Calculated properties

Task: estimate the vdW-DF2 result for OH/Ag(111), clean surface (adsorbed as the whole molecule, 0.87 per square nanometre).
Answer: shortest bond from adsorbate O to surface Ag 2.34 Å